DFT results

With DFT-PBEsol, we obtain for Cr on B's site in zinc-blende BP in F-43m (charge +1, 2 unpaired electrons) (remark: from a small supercell, whose images affect the defect strongly) a distance from Cr to P (the 4 nearest P) of 2.18 Å and a stretching force constant between Cr and P (the 4 nearest P) of 14.3 eV/Å².
Calculations on the vacancy-Al pair (Vac_Ga–Al_Ga) in gallium nitride (charge -2, spin 1/2, about C1 symmetry) with r2SCAN on HSE06 geometries yield a net spin on all the Al atoms of 0.00 electrons, a net spin on all the Ga atoms of -0.02 electrons and a net spin on all the N atoms of 1.02 electrons.
Calculations on a C atom (in C2H4O; bonded to 3 H and C) of reacted MeCHO (inserted into a surface Si-Si bond) on Si(100)-(2×1), with one OH and one H on each dimer, and every OH on the same side of the row (coverage 0.85 per nm²) with r2SCAN on r2SCAN+rVV10 geometries (remark: other products may be lower) yield a Bader charge of C (ground state) of -0.01 e, a Bader charge of C (with the core hole, counting its charge) of -1.10 e and an adsorbate's gain of Bader electrons with the core hole (which overstates the charge transfer) of 0.22.
Calculations on an O atom (bonded to 2 Ga and 1 Zn; to 1 In, 2 Ga and 1 Zn without the defect; 3.78 Å from the defect) at interstitial H (charge +1; as a hydroxyl; nearest metals In at 2.6 Å, In at 2.7 Å, In at 2.8 Å, Ga at 2.8 Å and In at 3.0 Å) in amorphous In-Ga-Zn-O (In:Ga:Zn = 3:1:1) with LAK on r2SCAN geometries (remark: such values missed their lab check; a learned potential made the glass) yield a quadrupole coupling C_Q of ¹⁷O of 4.55 MHz.
With LAK on r2SCAN geometries, we obtain for an O atom (neighbours Zn at 1.98 Å (which has 4 O), In at 2.08 Å (4 O), Ga at 2.20 Å (4 O), In at 2.39 Å (6 O); 1.7 Å from the defect) at an O vacancy holding one H (charge 0; as H on metal; the missing O was bonded to 2 In and 2 Ga; nearest metals In at 1.7 Å, Zn at 1.8 Å, Ga at 2.2 Å, Ga at 3.2 Å and Ga at 3.6 Å) in amorphous In-Ga-Zn-O (In:Ga:Zn = 2:3:1) (remark: a learned potential made the glass; it may ionize in a larger cell; this form is never the stable one in HSE06) a net s spin on the atom (in its PAW sphere) of 0.006 electrons and a net p spin on the atom (in its PAW sphere) of 0.095 electrons.
With hybrid DFT (HSE06), we obtain for an O vacancy near the interface of HfO2/SiO2 on the Si(001) substrate (0.1 Å into the amorphous HfO2 from interface 2, the first interface of SiO2 with HfO2, at a site bonded to 2 Hf + 1 Si) (remark: one site in one model; a nearby site is lower; a lower state of another sort isn't counted; the defect moves or rebonds away from this site; includes a wider rearrangement of the stack; not converged with the cell's size; a lower structure may be missing; this method missed its lab check) an effective correlation energy U (charge +1) of -2.28 eV.
With a collision-limit estimate on ωB97M(2)//PBE0-D3(BJ) with Lindemann falloff, we obtain for the gas-phase reaction AlH3(N(CH3)3) → AlH3 + N(CH3)3 (remark: not checked against measurements) a log10 of an upper bound on the rate constant in s⁻¹ (300 °C, in 100 Pa of N2) of 4.2.
Calculations on a near-interface Si dangling bond with one Ge and two Si back-bonds under HfO2/SiO2 on Si-strained Si0.75Ge0.25(001) (0.4 Å into the Si0.75Ge0.25 from interface 1, the upper (001) face of Si0.75Ge0.25 against SiO2, total charge 0, reaction: Si-H → bare Si + H in a nearby bond) with hybrid DFT (HSE06) (remark: one path at one site in one model; this method missed its lab check) yield a forward barrier of 2.54 eV.
Calculations on the gas-phase reaction Hf(NEtMe)(OMe)3 → Hf(NHMe)(OMe)3 + C2H4 with ωB97M(2)//PBE0-D3(BJ) (remark: not checked against measurements) yield an activation enthalpy at 298 K (one step) of 280.6 kJ/mol.
With transition-state theory on rev-vdW-DF2//r2SCAN+rVV10, we obtain for the reaction [C4H12NSi]H* + HfCl4 → [C4H12NSi]HfCl3* + HCl at a full inhibitor layer of bis(dimethylamino)dimethylsilane (bound by SiMe2(NMe2)2 + 2 H* → SiC4H13N* + C2H7N; 2.0 per nm²) on amorphous WO3 with 4.1 OH per nm² (a model of tungsten's native oxide) (1.46 nm² cell, gas at 10 Pa) (remark: not checked against measurements; from a constrained structure, not a true saddle; one patch of a glass that a learned potential made; other bonds change too; the products lie above the transition state; the reference layer relaxed to a lower form; with estimated vibrations) a Arrhenius activation energy of the reaction from the adsorbed state (250 °C) of 0.93 eV, a log10 of the rate constant of the reaction from the adsorbed state in s⁻¹ (250 °C) of 4.1 and a log10 of the reaction probability per collision (250 °C) of -5.4.
Calculations on Na incorporated on the In sublattice (Na_In) in cubic indium(III) oxide (C2-symmetric In site, neutral, 1e20 defects/cm³) with r2SCAN + T-matrix and Boltzmann transport (remark: this method missed its lab check) yield a mean phonon-defect scattering rate from the force-constant change alone (0.5 THz) of 0.11 ns⁻¹, a mean phonon-defect scattering rate from the force-constant change alone (1 THz) of 1.8 ns⁻¹, a mean phonon-defect scattering rate from the force-constant change alone (1.5 THz) of 12 ns⁻¹, a mean phonon-defect scattering rate from the force-constant change alone (2 THz) of 51 ns⁻¹, a mean phonon-defect scattering rate from the force-constant change alone (3 THz) of 100 ns⁻¹ and a mean phonon-defect scattering rate from the force-constant change alone (4 THz) of 97 ns⁻¹.
With r2SCAN-D4//ωB97X-D3(BJ), we obtain for gaseous In(OH) (name: hydroxoindium) (remark: not checked against measurements) a vertical ionization energy of 9.00 eV and an adiabatic ionization energy of 8.95 eV.
Calculations on 4H-SiC(0001), with one H on each top Si atom, after adsorbing 2.0 O per nm² (0.98 nm² cell) with r2SCAN+rVV10 (remark: a rebuilt layer, which a real surface needn't reach; on the hexagonally stacked one of this polytype's two terraces; this method missed its lab check on level shifts) yield a shift of the vacuum level from the unmodified surface (against the potential deep in the slab) of -0.28 eV.
Calculations on Cl atom transfer from adsorbed CH3Cl to the Al-terminated RuAl(100) surface, leaving CH3* with r2SCAN+rVV10//rev-vdW-DF2 (remark: not checked against measurements) yield a reaction energy (each species adsorbed separately) of -2.25 eV.
With r2SCAN+rVV10//rev-vdW-DF2, we obtain for W((CH3)3CN) adsorbed on Si-terminated tetragonal WSi2(112) (remark: the same calculation in rev-vdW-DF2 missed its lab check) a formation energy (against W(s), CH4(g), NH3(g) and H2(g)) of 2.67 eV.
With hybrid DFT (HSE06), we obtain for W incorporated on the Hf sublattice (W_Hf) in monoclinic hafnia in No. 14 (charge -1, spin 3/2, about C1 symmetry, nucleus: Hf with 7 O at 2.02 to 2.26 Å, 3.35 Å from the atom with the most spin) (remark: hardly checked against measurements for such a metal; the isotropic part lacks core polarization) an isotropic ¹⁷⁷Hf hyperfine coupling a of 5.44 MHz and an axial ¹⁷⁷Hf hyperfine coupling b (A∥ = a + 2b) of -0.22 MHz.
Calculations on an O atom (neighbours Zn at 1.87 Å (which has 4 O), In at 2.06 Å (5 O), In at 2.13 Å (6 O)) in a-InGaZnO4 (low density, 5.53 g/cc) (defect-free, quenched sample 2, 1 eV broadening, energy scale calibrated to ZnO's measured peak) with r2SCAN with a full core hole (remark: not checked against measurements; a learned potential made the glass) yield a peak cross-section of the O K-edge absorption (1st of 2 peaks) of 0.96 Mb and a peak cross-section of the O K-edge absorption (2nd of 2 peaks) of 0.74 Mb.
With DFT (r2SCAN), we obtain for the (111)-oriented Al3Sc–O–Al3Sc sandwich with AuCu3-type leads and 3.5 interlayer atoms per nm² (listed from the bottom up, close-packed rows parallel, the two leads aligned) (remark: an idealized interface) a mean Bader charge of the interlayer's O atoms of -1.83 e, a shortest O-Al distance of 1.79 Å and a shortest O-Sc distance of 2.10 Å.
Calculations on one impact of a neutral 25 eV H atom on Mo(110) without adsorbates (incident along the normal, aimed at a point 0.1 Å from the highest Mo atom, on a line that passes 0.10 Å from Mo at the top and 1.47 Å from Mo 2.1 Å below the top, slab at 0 K, at the moment of the greatest force on the projectile) with PBEsol on r2SCAN geometries (remark: not checked against measurements; one trajectory, not a mean; leaves out the loss to the electrons, which may be larger) yield a potential energy (relative to the slab at rest and the projectile far away) of 24.54 eV.
Calculations on non-polar orthorhombic (Pbcn) HfO2 with Al on 12.5% of the cation sites and Ta on 12.5% of the cation sites (stress-free, one quasi-random Hf24Al4Ta4O64 cell) with DFT (r2SCAN) (remark: not checked against measurements) yield a theoretical band gap (counting any defect levels) of 4.28 eV.
With DFT (r2SCAN), we obtain for the H-Al pair (H_i–Al_Ti) in anatase titanium dioxide in No. 141 (charge 0, C1 symmetry) a bond length H-O (at the defect) of 0.976 Å, a distance H···O (to the nearest acceptor that the defect's H faces) of 2.08 Å, a mean distance from Al to 5 O neighbours (for the defect's Al) of 1.895 Å and a net spin moment of 0 μB.
Calculations on regular Al–O bond near the interface between amorphous In3GaZn2O8 and amorphous Al2O3 on top of it (0.0 Å into the amorphous Al2O3 from interface 1, total charge 0, reaction: among the atoms of Al-O + HF, a step that breaks Zn-O, Zn-O, O-H, O-Al and Al-O and forms Ga-O, Zn-O, Zn-O, Zn-O, O-H and Al-O) with DFT (r2SCAN) (remark: one path at one site in one model; may include a change elsewhere in the stack; not checked against measurements) yield an energy of the initial state relative to the neutral site alone and HF in the gas of -0.27 eV and an energy of the final state relative to the neutral site alone and HF in the gas of -0.47 eV.
With DFT (r2SCAN), we obtain for Mg replacing Ga, plus added H, near the interface of an amorphous Al2O3 layer on amorphous InGa3Zn2O8 (2.3 Å into the amorphous InGa3Zn2O8 from interface 1) (remark: one site in one model; not checked against measurements) a passivation reaction energy (negative if exothermic) exchanging atoms with H2 molecules (Fermi level at mid-gap of amorphous InGa3Zn2O8) of -1.95 eV.
Calculations on (001)-oriented polar orthorhombic Hf0.5Zr0.5O2 (space group Pca2_1) between short-circuited (110)-oriented molybdenum electrodes (8 cation planes thick, ordered alloy, bcc Mo strained to fit the film, abrupt single-domain model, polarization counted from cubic fluorite, with 1/2 O added for each outermost cation at its top interface, polarized away from the top interface) with RPBE on r2SCAN+rVV10 geometries (remark: not checked against measurements) yield an out-of-plane electric field in the film (negative if it opposes the polarization) of -0.1 MV/cm.
With hybrid DFT (HSE06), we obtain for the P-Ga pair (P_Si–Ga_Si) in alpha-quartz silica (charge -1, spin 1/2, about C1 symmetry, nucleus: O with 1 P at 1.54 Å and 1 Ga at 1.83 Å, 1.54 Å from the atom with the most spin) (remark: this charge is never the stable one) a net p spin on the atom (in its PAW sphere) of 0.026 electrons.
Calculations on tin-alloyed rutile TiO2 containing 6 Sn in place of Ti per 8 formula units (one quasi-random cell, stress-free, space group Cm, the ideal rutile cell's axes a ≤ b) with r2SCAN+rVV10 (remark: not checked against measurements; functionals disagree on whether it's polar; the cell is polar, so this may be a frozen ferroelectric's response; undoped rutile TiO2 comes out much too soft; includes local shifts around the defects) yield an ionic polarization from formal charges of 2.6 μC/cm².
With PBEsol ΔSCF on r2SCAN geometries, we obtain for a Zr vacancy defect (Vac_Zr) in monoclinic HZO in No. 7 (polar orthorhombic phase, Hf and Zr in alternate (001) planes, charge -4, atom: Hf with 7 O at 1.98 to 2.29 Å, 3.4 Å from the defect) (remark: such values missed their lab check, which had only other elements; the frozen core may make Hf's shifts 10 to 20% too large) a core-level Hf 4f binding-energy shift (relative to the perfect crystal) of -0.82 eV.
With ωB97X-D3(BJ), we obtain for gaseous NiCl2(NMe3)⁻ (doublet, anion of: dichloro(trimethylamine)nickel) a Hirshfeld charge on the Ni atom of -0.06 e, a least positive Hirshfeld charge on one Cl atom of -0.49 e, a most positive Hirshfeld charge on one Cl atom of -0.48 e, a Hirshfeld charge on the trimethylamine ligand of 0.02 e, a Hirshfeld spin population on the Ni atom of 0.94 and a Hirshfeld spin population on each Cl atom of 0.02.
With LC-ωPBE-D3(BJ)/SMD//B3LYP-D4, we obtain for the aqueous reaction Br2 + GaCl2(SbH2)(H2O) → SbH2Br + GaBrCl2(H2O) (undissociated molecules at 1 mol/L in pure water, no explicit solvent) (remark: checked against only a few measurements) a Gibbs energy of reaction at 25 °C of -247.2 kJ/mol.
Calculations on the gas-phase proton-transfer reaction Zn(CH3)2 + HI → Zn(CH3)I + CH4 with PBE0-D3(BJ)//ωB97X-D3(BJ) (remark: the same calculation in ωB97M-V missed its lab check on activation energies) yield an activation enthalpy at 298 K (from separated reactants, singlet path) of 14.4 kJ/mol.
Calculations on near-interfacial V_O in an amorphous HfO2/InGa3Zn2O8 bilayer, both layers amorphous (1.4 Å into the amorphous InGa3Zn2O8 from interface 1, total charge +2, reaction: H in the O vacancy + H on a nearby anion → the vacancy + H2) with HSE06 + transition-state theory with a kT/h prefactor (remark: one path at one site in one model; not checked against measurements) yield a log10 of the zero-point-corrected forward rate per second (at 125 °C) of 4.9, a log10 of the zero-point-corrected forward rate per second (at 400 °C) of 8.4, a log10 of the zero-point-corrected reverse rate per second (at 125 °C) of 5.1 and a log10 of the zero-point-corrected reverse rate per second (at 400 °C) of 8.5.
With rev-vdW-DF2, we obtain for adsorbed SiHI2 on the Si termination of C49-TiSi2(021) (indexed with a < c < b) (remark: this method missed its lab check; the surface itself rearranges; some starts fell apart, so it may be short-lived) a formation energy (against HI(g), SiH4(g) and H2(g)) of -2.74 eV.